DFT results

Crystal, Space group, Method, Result
Pb2TiNbO6, P4/mmm, SevenNet-0 (machine-learned potential), elastic stiffness constant C44 59.59 GPa
Ir3NiSi4, R3, PET-OMat-S (machine-learned potential), elastic stiffness constant C44 42.32 GPa
ordered Sn0.25Si0.25Ge0.5, P-4m2, RPBE, elastic stiffness constant C44 46.11 GPa; ν_VRH 0.209; empirically predicted hardness HV 5.620 GPa; longitudinal sound speed in the polycrystalline material 4.747 km/s; polycrystalline shear wave velocity 2.878 km/s; θD from elastic constants 315.7 K
Sr2Ag5Zn5, P6mm, PET-OMat-S (machine-learned potential), elastic stiffness constant C44 23.94 GPa
InTaC2, P63mc, PET-OMat-S+D3(BJ) (machine-learned potential), elastic stiffness constant C44 31.51 GPa; ν_VRH 0.366; longitudinal sound speed in the polycrystalline material 4.901 km/s; polycrystalline shear wave velocity 2.251 km/s; θD from elastic constants 304.4 K
ScZnInO4, R3m, SevenNet-l3i5 (machine-learned potential), elastic stiffness constant C44 49.45 GPa; ν_VRH 0.339; longitudinal sound speed in the polycrystalline material 6.281 km/s; polycrystalline shear wave velocity 3.101 km/s; θD from elastic constants 439.7 K
ordered Cd0.4Mg0.6S0.8Te0.2, R3m, PET-OMat-S (machine-learned potential), elastic stiffness constant C44 16.51 GPa; ν_VRH 0.340; longitudinal sound speed in the polycrystalline material 4.499 km/s; polycrystalline shear wave velocity 2.217 km/s; θD from elastic constants 249.7 K
SnSi3CGe3, R3m, GFN1-xTB (tight binding), elastic stiffness constant C44 22.65 GPa; ν_VRH 0.366; empirically predicted hardness HV 4.036 GPa; longitudinal sound speed in the polycrystalline material 5.348 km/s; polycrystalline shear wave velocity 2.459 km/s; θD from elastic constants 302.3 K